First-principles data

Formula, Symmetry, Functional, Remark, net spin moment [μB/atom]
CoFeTi₂O₆, R3, DFT-PBE, -, 0.00
ScNiB4, Cmmm, DFT-PBE, -, 0.00
MgAl₂Se₄, I-4, HSEsol, -, 0.00
VRuP, F-43m, DFT-r2SCAN, -, 0.00
Zr₃Pt₄Sb₄, I-42m, DFT-r2SCAN, -, 0.00
Co₅Ga₃, Immm, DFT-r2SCAN, the magnetic order is undecided, 0.65
CsCdAlSe₃, C2, DFT-r2SCAN, -, 0.00
NaCaLuF₆, P3, PBE0, -, 0.00
MnUTiO₆, P312, r²SCAN+U, -, 0.56
AuSiP, R3m, DFT-PBE, -, 0.00
CoFe₂TiO₆, R3, r²SCAN+U, -, 0.70
NaMn₂HO₂, Cmc2₁, DFT-r2SCAN, -, 0.00
K2Si4S9, P1, DFT-r2SCAN, -, 0.00
HfV₂N, P4/nmm, DFT-r2SCAN, -, 0.00
YCuSe₂, P2₁/c, r²SCAN+rVV10, -, 0.00
MnV2O5, C2/c, r²SCAN+U, -, 0.00